According to PBEsol, LaSc2YO6 (R32, #155) (remark: doubtful: it includes the strain energy of another functional's geometry) has an E_f of -3.6 eV per atom.

According to SevenNet-l3i5 (machine-learned potential), ZnSnO3 (R32, #155) (initial space group R32) has an E_f of -1.5 eV per atom.